RPBE gives Cu substituting for Co at the Σ9 (221)[1-10] symmetric tilt grain boundary in fluorite CoSi2 (0.79 solute atoms per nm²) (remark: not checked against measurements) an energy of segregation from the same kind of site in bulk CoSi2 to the most stable site (negative if bound) of -0.07 eV.